reaction Sc(acac)3(g) + SiH2I2(g) → ScSi(s) + 9/2 C2H2(g) + 6 CO(g) + 7 H2(g) + 2 I(g), acac: acetylacetonate | ωB97M-V with measured sublimation enthalpies and rev-vdW-DF2's formation energy of the solid (remark: this method missed its lab check) | reaction enthalpy at 298 K: 24.32 eV